First-principles data

revPBE predicts that trigonal MgSnN<sub>2</sub> (#156) has a volume of 15 Å³/atom.